Q: What does r²SCAN give for LuOs2BeC (Cmcm)?
A: The heat of formation is -0.39 eV/atom.